Relaxed structures from a DFT study of Si on Ga's site near the interface of amorphous SiO2 on amorphous InGaZnO4

They can include metastable forms and reference structures, such as a clean host or a free molecule. Learned potentials proposed many of the starting structures, and made any amorphous part.

A periodic cell (Ga19In20O150Si36Zn20, charge +1), relaxed in r2SCAN:
245
Lattice="11 0 0 0 11 0 0 0 26.3236" pbc="T T T"
O 6.879 4.562 0.004
Si 9.33 10.106 0.104
O 4.753 10.305 0.092
O 7.636 9.977 0.188
O 6.722 1.913 0.436
O 9.768 0.575 0.457
O 1.557 7.5 0.516
Zn 8.846 2.172 0.604
O 4.643 3.771 0.579
Zn 0.451 5.817 0.581
Ga 6.293 0.17 0.738
O 2.159 2.53 0.733
O 2.105 10.435 0.844
In 5.396 5.816 0.917
O 9.543 6.073 0.994
O 6.609 7.509 1.163
O 10.017 9.067 1.181
In 8.604 7.623 1.866
Ga 0.936 8.755 1.886
Zn 3.002 3.905 1.963
In 1.927 1.037 2.208
O 9.049 3.293 2.159
O 1.082 4.778 2.194
O 6.085 10.818 2.514
O 4.294 5.449 2.677
Zn 4.665 9.396 2.703
Ga 10.696 3.663 2.84
O 2.755 8.466 2.83
O 0.032 7.528 3.116
O 5.973 2.908 3.203
O 0.751 10.272 3.181
O 0.464 2.065 3.299
O 3.175 2.542 3.418
Zn 7.841 2.573 3.434
O 3.545 10.943 3.368
O 8.155 8.571 3.661
Ga 5.498 4.565 3.821
Zn 3.689 7.022 3.775
Zn 7.484 10.351 3.849
Zn 0.85 5.941 3.91
In 5.071 1.224 4.034
O 6.951 5.671 3.993
Ga 2.285 9.828 4.128
O 8.563 0.938 4.215
O 5.138 8.273 4.306
O 10.347 4.608 4.457
In 10.665 0.674 4.639
In 9.966 8.243 4.766
Zn 6.851 7.459 4.906
O 2.513 6.037 4.96
Ga 2.593 2.266 5.154
O 6.262 10.937 5.311
In 8.396 4.961 5.382
O 1.749 0.647 5.452
O 4.615 4.686 5.488
O 7.238 3.21 5.584
O 2.555 9.041 5.718
O 10.192 9.988 5.779
O 4.282 1.934 5.94
O 8.624 6.981 5.855
O 1.913 3.797 6.005
Zn 5.12 9.375 5.984
O 0.201 7.074 6.072
O 10.178 1.978 6.246
Zn 10.917 3.773 6.241
Si 3.116 5.001 6.248
In 7.947 1.287 6.329
Ga 1.859 7.589 6.578
Ga 5.578 3.517 6.736
O 6.25 7.976 6.971
O 9.487 4.809 7.275
O 2.894 6.259 7.334
In 2.077 10.563 7.279
Ga 9.96 6.694 7.454
O 4.24 10.167 7.533
O 6.16 1.905 7.628
O 3.805 4.047 7.631
O 6.568 4.875 7.697
Zn 9.946 9.994 7.709
Ga 4.601 0.957 7.766
O 7.945 10.701 7.837
Ga 7.486 8.867 7.995
Zn 10.525 1.782 8.238
O 9.226 8.236 8.238
O 1.666 8.643 8.21
O 8.621 2.216 8.349
Zn 5.647 6.499 8.328
O 0.371 0.054 8.413
O 2.85 1.342 8.366
Ga 2.553 3.145 8.629
Ga 7.969 3.968 8.603
O 0.706 3.357 8.743
O 0.316 6.263 8.762
Ga 7.108 1.206 9.274
In 2.26 6.967 9.422
O 4.399 7.512 9.419
Ga 10.762 4.749 9.604
O 5.201 0.576 9.657
O 6.866 8.857 9.738
In 4.815 9.498 9.8
O 6.862 3.066 9.933
O 8.921 4.946 9.878
Zn 0.965 9.626 9.966
O 3.389 3.102 10.347
Zn 5.228 3.806 10.598
O 6.129 5.722 10.61
O 3.223 5.694 10.735
O 2.898 10.07 10.701
O 10.339 10.264 10.773
O 7.792 0.537 10.863
In 3.169 1.086 10.882
In 8.423 9.466 11.001
O 1.373 8.027 11.127
O 9.797 2.481 11.342
O 0.471 4.955 11.301
Ga 7.897 5.736 11.262
Ga 4.691 6.636 11.36
Zn 2.293 4.236 11.557
Ga 10.586 0.849 11.718
O 8.878 7.238 11.687
O 1.294 1.575 11.835
In 7.789 2.473 11.821
O 4.766 8.425 12.015
O 5.674 2.533 12.241
In 0.194 6.864 12.378
Zn 10.482 3.827 12.574
O 7.698 4.494 12.615
In 2.695 8.903 12.734
O 7.605 9.404 12.937
O 3.589 1.117 12.979
O 4.57 5.596 13.099
O 9.928 0.033 13.316
Si 5.094 1.521 13.445
O 2.209 6.827 13.417
O 5.919 0.12 13.502
O 2.402 4.121 13.479
Ga 5.763 9.14 13.514
O 10.236 5.487 13.646
Zn 8.527 7.801 13.614
O 10.422 8.381 13.644
O 1.373 10.187 13.723
Zn 7.903 0.132 13.799
In 1.858 1.961 13.922
Si 3.109 5.553 13.915
O 8.196 2.033 14.013
In 6.051 4.191 13.96
O 10.83 2.649 14.076
Si 10.831 9.887 14.085
O 6.58 7.656 14.404
O 4.084 9.2 14.474
O 5.164 2.485 14.71
Si 9.462 2.514 14.947
Si 9.761 5.423 15.191
O 8.65 6.625 15.399
O 9.075 3.995 15.496
O 3.422 5.607 15.498
O 6.386 5.241 15.619
O 10.339 10.021 15.641
Si 6.99 6.695 15.655
O 2.13 1.975 15.896
O 0.033 5.646 16.137
Si 4.061 9.671 16.051
O 9.739 1.533 16.193
O 5.389 10.583 16.209
O 7.89 10.766 16.417
O 2.743 10.483 16.475
Si 9.501 10.992 16.622
Si 3.588 5.086 17.026
Si 2.463 0.978 17.09
O 4.395 3.709 17.054
O 6.665 7.389 17.069
O 4.243 8.441 17.069
Si 6.5 0.167 17.21
O 6.302 1.762 17.383
O 2.089 4.916 17.64
Si 0.575 5.483 17.642
Si 4.95 2.496 17.939
Si 5.258 7.482 17.882
O 3.775 1.385 17.976
O 4.451 6.092 17.968
O 1.242 0.93 18.148
O 9.916 10.738 18.149
O 0.558 6.977 18.274
O 10.581 4.523 18.491
O 6.446 10.494 18.682
Si 10.916 0.694 19.012
O 10.066 2.048 19.276
O 5.717 8.06 19.332
O 5.335 3.056 19.418
O 2.589 8.089 19.594
Si 1.141 7.366 19.717
Si 10.335 3.554 19.764
Si 5.85 9.596 19.885
O 4.323 9.958 20.31
O 0.297 0.014 20.416
O 3.117 4.003 20.43
O 0.151 8.383 20.491
O 1.325 6.012 20.569
O 0.652 3.492 20.688
Si 4.698 3.838 20.666
O 9.11 4.099 20.701
O 5.268 5.348 20.859
Si 3.321 8.815 20.853
Si 1.768 4.56 21.092
O 6.709 9.785 21.235
Si 0.601 9.716 21.311
O 4.049 7.653 21.736
O 2.168 9.563 21.705
O 4.955 3.012 22.032
Si 5.016 6.399 22.063
Si 8.82 3.964 22.288
O 6.48 6.957 22.423
O 7.536 3.033 22.55
O 1.921 4.703 22.69
O 10.808 9.836 22.694
Si 6.734 10.366 22.768
O 6.058 0.832 22.872
O 8.898 8.04 22.866
Si 6.101 2.43 23.003
O 10.161 3.428 23.013
O 8.538 5.409 23.04
O 8.312 10.603 23.1
Si 7.848 6.883 23.233
O 4.374 5.564 23.328
Si 9.428 9.487 23.408
O 6.062 9.368 23.829
Si 2.922 5.062 23.889
O 5.772 2.88 24.533
Si 10.57 3.442 24.583
O 2.355 6.354 24.714
O 0.74 2.356 24.83
O 2.973 3.706 24.796
O 7.566 6.93 24.845
O 9.712 9.455 24.994
O 2.832 9.101 25.087
O 2.992 0.929 25.155
O 10.902 4.933 25.188
O 9.131 3.175 25.329
Si 2.248 2.382 25.437
In 8.707 5.273 25.637
In 6.17 8.465 25.627
Si 2.75 7.581 25.697
Si 3.153 10.481 25.918
Si 5.946 3.224 26.101
O 4.305 7.284 26.169

A periodic cell (Ga19In20O150Si36Zn20, charge +1), relaxed in HSE06:
245
Lattice="11 0 0 0 11 0 0 0 26.3236" pbc="T T T"
O 6.864 4.575 0.004
O 4.749 10.336 0.048
Si 9.313 10.106 0.083
O 7.621 9.979 0.185
O 9.749 0.577 0.406
O 6.705 1.922 0.433
O 1.555 7.522 0.523
Zn 8.84 2.178 0.567
O 4.636 3.786 0.566
Zn 0.425 5.846 0.583
Ga 6.276 0.176 0.723
O 2.157 2.528 0.726
O 2.129 10.46 0.848
In 5.374 5.823 0.901
O 9.516 6.102 0.995
O 6.608 7.498 1.121
O 10.003 9.083 1.171
In 8.579 7.66 1.835
Ga 0.938 8.764 1.899
Zn 2.992 3.903 1.961
O 9.051 3.275 2.143
In 1.928 1.044 2.209
O 1.057 4.778 2.185
O 6.067 10.822 2.499
O 4.303 5.455 2.671
Zn 4.649 9.414 2.733
Ga 10.687 3.654 2.833
O 2.756 8.481 2.843
O 0.043 7.544 3.122
O 5.96 2.902 3.23
O 0.758 10.285 3.167
O 0.448 2.054 3.284
O 3.152 2.543 3.418
Zn 7.832 2.57 3.412
O 3.535 10.957 3.396
O 8.152 8.579 3.639
Ga 5.485 4.564 3.827
Zn 3.68 7.024 3.782
Zn 7.477 10.366 3.836
Zn 0.837 5.936 3.902
In 5.061 1.226 4.047
O 6.939 5.656 4.006
Ga 2.269 9.839 4.137
O 8.554 0.951 4.224
O 5.132 8.274 4.317
O 10.327 4.598 4.448
In 10.656 0.683 4.636
In 9.954 8.233 4.752
Zn 6.85 7.457 4.881
O 2.502 6.031 4.959
Ga 2.588 2.265 5.158
O 6.254 10.947 5.298
In 8.391 4.966 5.378
O 1.731 0.655 5.459
O 4.599 4.684 5.491
O 7.233 3.227 5.604
O 2.515 9.05 5.726
O 10.186 9.983 5.733
O 8.619 6.98 5.828
O 4.271 1.936 5.937
O 1.901 3.797 5.997
Zn 5.135 9.386 5.993
O 0.191 7.087 6.074
O 10.167 1.973 6.247
Zn 10.902 3.771 6.232
Si 3.1 4.999 6.247
In 7.936 1.308 6.325
Ga 1.845 7.593 6.59
Ga 5.567 3.528 6.741
O 6.257 7.993 6.984
O 9.475 4.825 7.266
O 2.887 6.262 7.328
In 2.068 10.566 7.281
Ga 9.958 6.697 7.449
O 4.223 10.178 7.525
O 6.141 1.912 7.627
O 3.778 4.044 7.625
O 6.544 4.876 7.717
Zn 9.938 9.993 7.657
Ga 4.585 0.963 7.768
O 7.948 10.71 7.803
Ga 7.489 8.887 8.002
Zn 10.515 1.78 8.241
O 9.221 8.238 8.212
O 1.671 8.645 8.222
O 8.604 2.226 8.34
Zn 5.635 6.526 8.309
O 0.356 0.039 8.401
O 2.837 1.343 8.36
Ga 2.541 3.137 8.634
Ga 7.955 3.973 8.603
O 0.697 3.358 8.757
O 0.317 6.265 8.759
Ga 7.091 1.224 9.267
In 2.255 6.981 9.428
O 4.396 7.531 9.43
O 5.193 0.575 9.645
Ga 10.76 4.76 9.606
O 6.866 8.896 9.739
In 4.804 9.512 9.795
O 6.861 3.07 9.936
O 8.918 4.941 9.876
Zn 0.949 9.627 9.981
O 3.374 3.095 10.353
Zn 5.228 3.804 10.611
O 6.124 5.726 10.629
O 3.222 5.71 10.727
O 2.904 10.085 10.717
O 7.78 0.552 10.847
O 10.328 10.274 10.8
In 3.159 1.091 10.918
In 8.407 9.501 11.011
O 1.37 8.023 11.14
O 0.461 4.965 11.306
Ga 7.895 5.734 11.259
O 9.797 2.462 11.376
Ga 4.689 6.646 11.357
Zn 2.291 4.262 11.554
O 8.866 7.234 11.692
Ga 10.593 0.842 11.767
In 7.79 2.468 11.818
O 1.298 1.561 11.88
O 4.753 8.421 12.035
O 5.684 2.526 12.235
In 0.188 6.867 12.392
Zn 10.476 3.828 12.584
O 7.691 4.484 12.605
In 2.695 8.886 12.747
O 7.593 9.417 12.933
O 3.596 1.154 12.999
O 4.569 5.595 13.1
O 9.936 0.017 13.351
Si 5.109 1.536 13.45
O 2.213 6.824 13.421
O 5.917 0.13 13.52
O 2.407 4.131 13.479
Ga 5.761 9.146 13.522
Zn 8.516 7.806 13.608
O 10.238 5.487 13.657
O 10.409 8.366 13.66
O 1.371 10.133 13.741
Zn 7.901 0.13 13.839
In 1.876 2.008 13.944
Si 3.116 5.557 13.92
O 8.219 2.031 14.011
In 6.064 4.211 13.956
O 10.843 2.654 14.089
Si 10.832 9.862 14.109
O 6.601 7.681 14.431
O 4.094 9.209 14.486
O 5.195 2.512 14.701
Si 9.475 2.509 14.951
Si 9.765 5.418 15.201
O 8.656 6.616 15.411
O 9.088 3.987 15.503
O 3.422 5.605 15.5
O 6.389 5.258 15.608
Si 7.005 6.702 15.668
O 10.333 10.001 15.662
O 2.131 1.95 15.909
O 0.033 5.647 16.146
Si 4.076 9.672 16.062
O 9.751 1.521 16.189
O 5.395 10.592 16.225
O 7.891 10.783 16.431
O 2.758 10.472 16.497
Si 9.504 10.988 16.632
Si 3.59 5.095 17.03
Si 2.468 0.965 17.106
O 4.386 3.712 17.065
O 6.685 7.377 17.089
O 4.269 8.438 17.065
Si 6.502 0.178 17.227
O 6.294 1.77 17.403
O 2.092 4.939 17.643
Si 0.575 5.492 17.649
Si 5.275 7.48 17.887
O 3.772 1.389 17.988
Si 4.941 2.503 17.951
O 4.459 6.097 17.965
O 1.25 0.904 18.163
O 9.916 10.74 18.158
O 0.547 6.983 18.28
O 10.588 4.527 18.494
O 6.451 10.5 18.692
Si 10.92 0.689 19.02
O 10.085 2.05 19.268
O 5.724 8.068 19.333
O 5.317 3.065 19.427
O 2.576 8.102 19.591
Si 1.135 7.372 19.719
Si 10.334 3.555 19.76
Si 5.849 9.601 19.887
O 4.321 9.957 20.303
O 0.283 0.013 20.428
O 3.104 3.995 20.465
O 0.149 8.384 20.5
O 1.332 6.018 20.561
O 0.639 3.507 20.697
Si 4.686 3.837 20.68
O 9.096 4.082 20.682
Si 3.314 8.822 20.846
O 5.249 5.348 20.864
Si 1.754 4.57 21.104
O 6.702 9.798 21.234
Si 0.599 9.716 21.317
O 4.037 7.659 21.725
O 2.167 9.574 21.7
O 4.96 3.009 22.036
Si 4.996 6.405 22.059
Si 8.81 3.968 22.269
O 6.456 6.961 22.424
O 7.536 3.031 22.546
O 1.891 4.733 22.699
O 10.812 9.823 22.702
O 8.881 8.044 22.841
Si 6.741 10.374 22.764
O 6.066 0.836 22.884
Si 6.106 2.433 23.005
O 10.149 3.448 23.005
O 8.523 5.419 22.987
O 8.32 10.607 23.079
Si 7.838 6.882 23.207
O 4.345 5.578 23.321
Si 9.421 9.479 23.394
O 6.081 9.374 23.825
Si 2.899 5.081 23.892
O 5.777 2.89 24.53
Si 10.551 3.481 24.573
O 2.345 6.368 24.727
O 0.715 2.396 24.839
O 2.952 3.722 24.792
O 7.567 6.923 24.818
O 9.68 9.434 24.982
O 2.957 0.943 25.133
O 2.817 9.118 25.087
O 10.868 4.969 25.18
O 9.114 3.215 25.317
Si 2.227 2.396 25.431
In 8.688 5.295 25.648
In 6.171 8.465 25.606
Si 2.742 7.602 25.699
Si 3.147 10.504 25.903
Si 5.94 3.235 26.096
O 4.297 7.301 26.163

A periodic cell (Ga19In20O150Si36Zn20, charge +1), relaxed in HSE06:
245
Lattice="11 0 0 0 11 0 0 0 26.3236" pbc="T T T"
Si 9.303 10.123 0.066
O 4.718 10.333 0.098
O 7.614 9.991 0.178
O 9.737 0.596 0.372
O 6.697 1.922 0.409
O 4.643 3.791 0.546
Zn 0.435 5.831 0.537
O 1.567 7.508 0.52
Zn 8.813 2.188 0.576
Ga 6.268 0.182 0.713
O 2.181 2.505 0.723
O 2.074 10.444 0.822
In 5.426 5.816 0.892
O 9.531 6.089 0.98
O 6.672 7.48 1.122
O 10.012 9.113 1.152
Zn 3.008 3.896 1.942
In 8.65 7.662 1.863
Ga 0.942 8.811 1.851
O 1.022 4.737 2.136
In 1.914 1.037 2.208
O 9.027 3.233 2.186
O 6.086 10.846 2.493
O 4.354 5.435 2.652
Zn 4.652 9.455 2.705
Ga 10.672 3.619 2.841
O 2.731 8.519 2.809
O 10.97 7.569 3.058
O 5.984 2.897 3.235
O 0.76 10.299 3.155
O 0.455 2.04 3.31
O 3.163 2.579 3.438
O 3.52 10.978 3.361
Zn 7.849 2.526 3.494
Zn 3.709 7.059 3.624
O 8.18 8.584 3.672
Ga 5.5 4.545 3.845
Zn 0.719 5.941 3.774
Zn 7.439 10.345 3.874
In 5.062 1.229 4.028
O 6.935 5.645 4.073
Ga 2.263 9.851 4.141
O 8.576 0.889 4.301
O 5.138 8.267 4.253
O 10.338 4.555 4.478
In 10.679 0.667 4.675
O 2.458 5.975 4.651
In 9.988 8.233 4.768
Zn 6.854 7.459 4.893
Ga 2.635 2.268 5.177
O 6.166 10.915 5.272
O 1.789 0.656 5.43
In 8.384 4.955 5.435
O 4.552 4.668 5.514
O 7.233 3.197 5.626
O 2.611 9.027 5.71
O 8.671 6.979 5.839
O 10.599 9.883 5.759
O 4.328 1.993 5.944
Si 3.015 5.136 5.924
O 0.256 7.022 6.049
Zn 5.077 9.356 5.973
O 2.016 3.81 6.096
O 10.201 1.942 6.309
Zn 10.932 3.74 6.295
In 7.956 1.312 6.393
Ga 1.845 7.643 6.638
Ga 5.553 3.531 6.812
O 6.266 7.969 6.931
O 2.93 6.207 7.142
O 9.509 4.812 7.283
In 2.028 10.557 7.257
Ga 10.017 6.667 7.442
O 8.175 10.543 7.465
Zn 10.037 9.898 7.631
O 4.233 10.183 7.55
Ga 4.534 0.992 7.721
O 6.172 1.82 7.65
O 6.633 4.914 7.65
Ga 7.55 8.864 7.892
O 4.127 3.87 8.09
O 2.766 1.345 8.164
O 9.257 8.161 8.245
O 1.69 8.631 8.222
Zn 10.46 1.719 8.324
O 8.556 2.232 8.421
Zn 5.731 6.589 8.367
O 0.365 0 8.47
Ga 2.52 3.087 8.618
Ga 7.985 4.008 8.611
O 0.669 3.34 8.695
O 0.416 6.219 8.734
Ga 6.849 1.441 9.411
O 4.338 7.587 9.371
In 2.288 6.971 9.469
Ga 10.808 4.739 9.609
O 6.849 9.061 9.6
O 5.039 0.673 9.694
In 4.751 9.565 9.709
Zn 4.931 4.071 9.945
O 8.972 4.927 9.893
O 6.713 3.262 9.953
Zn 0.941 9.68 10.046
O 3.188 3.011 10.393
O 6.242 6.026 10.455
O 3.43 5.592 10.615
O 2.878 10.097 10.749
O 7.687 0.665 10.829
In 8.348 9.626 10.93
O 10.295 10.328 10.852
In 3.193 1.085 11.069
O 1.375 8.004 11.119
Ga 7.927 5.795 11.219
O 0.522 4.978 11.3
O 9.777 2.477 11.427
Ga 4.77 6.671 11.38
Zn 2.346 4.285 11.583
O 8.946 7.254 11.669
In 7.754 2.585 11.846
Ga 10.584 0.868 11.864
O 1.294 1.535 11.998
O 4.75 8.441 12.035
O 5.722 2.457 12.35
In 0.129 6.893 12.366
Zn 10.546 3.827 12.596
O 7.621 4.586 12.573
In 2.701 8.883 12.77
O 7.574 9.447 12.839
O 3.618 1.105 13.125
O 4.575 5.656 13.091
O 9.927 0.01 13.425
O 2.209 6.83 13.389
O 2.446 4.152 13.501
Ga 5.761 9.161 13.528
Si 5.138 1.51 13.563
O 10.246 5.476 13.648
Zn 8.503 7.854 13.555
O 5.941 0.098 13.663
O 10.395 8.357 13.702
Zn 7.916 0.148 13.831
O 1.365 10.097 13.767
In 6.003 4.191 13.918
Si 3.125 5.595 13.927
In 1.898 2.033 14.016
O 8.234 2.062 14.014
O 10.857 2.666 14.123
Si 10.832 9.844 14.161
O 6.642 7.723 14.408
O 4.093 9.192 14.508
O 5.173 2.515 14.795
Si 9.48 2.523 14.973
Si 9.768 5.43 15.194
O 8.659 6.619 15.401
O 9.1 4.001 15.527
O 6.371 5.278 15.544
O 3.436 5.641 15.505
Si 7.012 6.707 15.635
O 10.353 9.99 15.717
O 2.103 1.978 15.98
O 0.04 5.673 16.135
Si 4.07 9.668 16.081
O 9.747 1.52 16.203
O 5.389 10.576 16.276
O 2.757 10.488 16.501
O 7.895 10.777 16.453
Si 9.505 10.99 16.659
Si 3.595 5.109 17.033
Si 2.471 0.966 17.145
O 4.376 3.719 17.072
O 6.673 7.381 17.056
O 4.245 8.429 17.084
Si 6.509 0.178 17.249
O 6.302 1.771 17.411
O 2.094 4.965 17.637
Si 0.576 5.513 17.639
Si 4.948 2.51 17.948
Si 5.279 7.481 17.88
O 3.784 1.392 18.01
O 4.473 6.094 17.975
O 1.268 0.876 18.216
O 9.911 10.751 18.189
O 0.541 6.999 18.283
O 10.594 4.541 18.485
O 6.474 10.515 18.723
Si 10.918 0.694 19.048
O 10.094 2.065 19.267
O 5.744 8.068 19.322
O 5.33 3.081 19.419
O 2.577 8.106 19.594
Si 1.132 7.385 19.72
Si 10.343 3.572 19.752
Si 5.86 9.595 19.892
O 4.331 9.95 20.303
O 3.11 4.022 20.45
O 0.261 0.034 20.47
O 0.151 8.403 20.5
O 1.323 6.034 20.571
O 0.645 3.522 20.693
Si 4.69 3.848 20.668
O 9.103 4.095 20.674
Si 3.317 8.823 20.847
O 5.263 5.353 20.865
Si 1.76 4.585 21.099
Si 0.603 9.725 21.33
O 6.701 9.771 21.251
O 4.035 7.656 21.728
O 2.175 9.583 21.7
O 4.95 3.007 22.021
Si 5.001 6.406 22.059
Si 8.811 3.964 22.257
O 6.457 6.971 22.424
O 7.53 3.034 22.524
O 1.905 4.735 22.696
O 10.828 9.812 22.724
O 8.887 8.042 22.824
Si 6.744 10.371 22.768
O 6.068 0.835 22.865
Si 6.101 2.431 22.983
O 10.14 3.427 22.999
O 8.526 5.414 22.98
O 8.326 10.607 23.07
Si 7.846 6.88 23.192
O 4.36 5.57 23.321
Si 9.422 9.475 23.387
Si 2.918 5.061 23.89
O 6.085 9.393 23.852
O 5.772 2.887 24.508
Si 10.552 3.471 24.564
O 2.376 6.338 24.75
O 0.717 2.39 24.842
O 2.962 3.694 24.777
O 7.579 6.922 24.804
O 9.66 9.422 24.977
O 2.95 0.919 25.125
O 10.875 4.97 25.141
O 2.833 9.095 25.087
O 9.125 3.22 25.327
Si 2.232 2.377 25.423
In 8.7 5.301 25.627
In 6.212 8.453 25.616
Si 2.767 7.582 25.709
Si 3.131 10.485 25.904
Si 5.939 3.233 26.07
O 4.323 7.3 26.187
O 6.877 4.564 26.299

A periodic cell (Ga19In20O150Si36Zn20, net moment 1 μB), relaxed in HSE06:
245
Lattice="11 0 0 0 11 0 0 0 26.3236" pbc="T T T"
O 4.759 10.354 0.013
Si 9.309 10.1 0.078
O 7.619 9.991 0.169
O 9.756 0.574 0.366
O 6.71 1.928 0.42
O 1.554 7.531 0.516
Zn 8.845 2.171 0.565
O 4.633 3.787 0.557
Zn 0.438 5.845 0.58
Ga 6.274 0.184 0.721
O 2.154 2.537 0.716
O 2.146 10.48 0.836
In 5.376 5.829 0.916
O 9.534 6.095 1
O 6.635 7.486 1.109
O 9.995 9.083 1.17
In 8.6 7.641 1.872
Ga 0.928 8.755 1.917
Zn 2.983 3.912 1.967
O 9.046 3.28 2.128
In 1.929 1.049 2.206
O 1.058 4.783 2.18
O 6.062 10.824 2.491
O 4.287 5.456 2.669
Zn 4.644 9.415 2.742
Ga 10.682 3.659 2.826
O 2.725 8.483 2.849
O 0.009 7.538 3.122
O 5.953 2.912 3.216
O 0.749 10.29 3.158
O 0.438 2.054 3.268
O 3.145 2.545 3.416
Zn 7.827 2.578 3.409
O 3.532 10.959 3.391
O 8.142 8.58 3.656
Ga 5.481 4.571 3.828
Zn 3.665 7.028 3.781
Zn 7.468 10.369 3.836
Zn 0.823 5.939 3.911
In 5.06 1.235 4.045
O 6.935 5.668 3.997
Ga 2.259 9.855 4.144
O 8.55 0.953 4.213
O 5.117 8.274 4.311
O 10.324 4.6 4.442
In 10.647 0.687 4.629
In 9.942 8.239 4.773
Zn 6.839 7.46 4.889
O 2.491 6.035 4.963
Ga 2.582 2.268 5.157
O 6.245 10.949 5.298
O 1.728 0.653 5.448
In 8.385 4.967 5.375
O 4.592 4.688 5.491
O 7.221 3.228 5.601
O 2.519 9.054 5.728
O 10.202 9.989 5.746
O 4.263 1.938 5.939
O 8.612 6.978 5.85
O 1.895 3.8 5.998
Zn 5.121 9.391 5.987
O 0.186 7.083 6.082
O 10.165 1.975 6.245
Zn 10.894 3.773 6.229
Si 3.094 5.001 6.248
In 7.929 1.307 6.322
Ga 1.843 7.597 6.59
Ga 5.563 3.527 6.741
O 6.242 7.992 6.973
O 9.466 4.82 7.276
O 2.887 6.266 7.33
In 2.056 10.57 7.28
Ga 9.947 6.697 7.458
O 4.221 10.177 7.539
O 6.135 1.911 7.631
O 3.772 4.047 7.626
O 6.536 4.874 7.722
Zn 9.926 10.001 7.667
Ga 4.578 0.966 7.769
O 7.935 10.711 7.816
Ga 7.479 8.882 7.993
Zn 10.513 1.783 8.237
O 9.213 8.242 8.231
O 1.673 8.644 8.226
O 8.601 2.224 8.343
Zn 5.618 6.527 8.281
O 0.352 0.041 8.414
O 2.832 1.343 8.366
Ga 2.538 3.139 8.638
Ga 7.958 3.975 8.595
O 0.694 3.355 8.765
O 0.307 6.266 8.771
Ga 7.092 1.218 9.264
In 2.249 6.972 9.43
O 4.395 7.518 9.436
Ga 10.756 4.753 9.609
O 5.184 0.582 9.658
O 6.851 8.886 9.732
In 4.792 9.512 9.766
O 6.861 3.069 9.937
O 8.916 4.928 9.889
Zn 0.953 9.625 9.973
O 3.376 3.097 10.359
Zn 5.226 3.807 10.598
O 3.215 5.713 10.745
O 6.125 5.714 10.654
O 2.904 10.076 10.729
O 10.333 10.262 10.81
O 7.781 0.553 10.855
In 3.172 1.086 10.912
In 8.407 9.491 10.975
O 1.363 8.02 11.144
O 0.459 4.958 11.313
Ga 7.898 5.728 11.265
Ga 4.689 6.651 11.348
O 9.805 2.454 11.387
Zn 2.289 4.256 11.558
O 8.88 7.221 11.697
Ga 10.602 0.833 11.762
In 7.795 2.482 11.804
O 1.306 1.553 11.888
O 4.752 8.414 12.046
O 5.692 2.533 12.248
In 0.176 6.864 12.384
Zn 10.483 3.82 12.59
O 7.704 4.484 12.621
In 2.693 8.881 12.734
O 7.589 9.409 12.903
O 3.605 1.152 13.004
O 4.567 5.598 13.114
O 9.95 0.014 13.358
O 2.205 6.824 13.431
O 5.926 0.129 13.527
Si 5.116 1.536 13.457
O 2.408 4.13 13.488
Ga 5.764 9.146 13.514
Zn 8.516 7.812 13.6
O 10.242 5.479 13.664
O 10.407 8.359 13.673
Zn 7.917 0.135 13.759
O 1.379 10.12 13.759
In 1.883 2.003 13.94
In 6.057 4.213 13.945
Si 3.112 5.56 13.923
O 8.226 2.025 14.013
O 10.85 2.651 14.104
Si 10.838 9.854 14.117
O 6.622 7.699 14.448
O 4.103 9.21 14.491
O 5.198 2.51 14.71
Si 9.477 2.5 14.956
Si 9.768 5.408 15.203
O 8.665 6.606 15.425
O 9.092 3.978 15.516
O 3.415 5.611 15.508
O 6.385 5.263 15.601
Si 7.016 6.7 15.67
O 10.336 9.994 15.671
O 2.138 1.943 15.91
O 0.041 5.637 16.146
Si 4.087 9.671 16.061
O 9.75 1.514 16.199
O 5.398 10.601 16.236
O 2.767 10.465 16.509
O 7.897 10.767 16.472
Si 9.508 10.98 16.64
Si 3.593 5.099 17.033
Si 2.48 0.961 17.106
O 4.389 3.717 17.068
O 6.698 7.364 17.101
O 4.285 8.438 17.067
Si 6.506 0.182 17.236
O 6.306 1.776 17.407
Si 0.579 5.489 17.648
O 2.098 4.942 17.656
Si 4.949 2.506 17.948
Si 5.285 7.478 17.889
O 3.783 1.39 17.987
O 4.462 6.099 17.972
O 1.27 0.904 18.173
O 9.939 10.73 18.164
O 0.542 6.984 18.276
O 10.593 4.524 18.494
O 6.437 10.515 18.707
Si 10.937 0.683 19.021
O 10.1 2.043 19.265
O 5.728 8.07 19.336
O 5.32 3.067 19.426
O 2.571 8.105 19.587
Si 1.131 7.375 19.714
Si 10.342 3.549 19.757
Si 5.846 9.602 19.893
O 4.318 9.952 20.313
O 0.298 0.013 20.434
O 3.108 4.005 20.465
O 0.145 8.386 20.496
O 1.326 6.02 20.555
O 0.645 3.508 20.697
Si 4.689 3.835 20.68
O 9.095 4.066 20.669
Si 3.311 8.813 20.848
O 5.262 5.342 20.867
Si 1.757 4.576 21.104
O 6.704 9.799 21.237
Si 0.6 9.712 21.322
O 4.033 7.644 21.716
O 2.166 9.559 21.707
O 4.957 2.998 22.032
Si 5.002 6.4 22.06
Si 8.807 3.965 22.257
O 6.456 6.967 22.42
O 7.532 3.029 22.535
O 1.892 4.748 22.696
O 10.812 9.821 22.704
O 8.881 8.046 22.82
Si 6.746 10.371 22.768
O 6.068 0.833 22.886
O 8.524 5.423 22.945
Si 6.104 2.43 23.006
O 10.145 3.447 22.996
O 8.327 10.609 23.075
Si 7.844 6.88 23.196
O 4.349 5.573 23.318
Si 9.419 9.474 23.394
O 6.093 9.364 23.822
Si 2.9 5.091 23.894
O 5.775 2.895 24.524
Si 10.55 3.488 24.566
O 2.353 6.384 24.718
O 0.717 2.405 24.823
O 2.95 3.73 24.784
O 7.583 6.916 24.804
O 9.672 9.412 24.979
O 2.957 0.955 25.111
O 2.82 9.128 25.079
O 10.871 4.977 25.164
O 9.117 3.221 25.312
Si 2.226 2.403 25.425
In 6.185 8.466 25.615
In 8.69 5.297 25.668
Si 2.746 7.615 25.701
Si 3.155 10.518 25.89
Si 5.938 3.24 26.094
O 4.299 7.311 26.166
O 6.859 4.582 26.316
